vacant Al site near the interface of SiO2 on both polar faces of Al0.25Ga0.75N, 3.1 Å into the Al0.25Ga0.75N from interface 1, the metal face, (0001), of Al0.25Ga0.75N against SiO2, at a site bonded to 4 N by HISS (remark: one site in one model; includes a wider rearrangement of the stack; not converged with the cell's size; the same calculation in HSE06 missed its lab check) → transition level above valence band of Al0.25Ga0.75N (-2/-3) 2.58 eV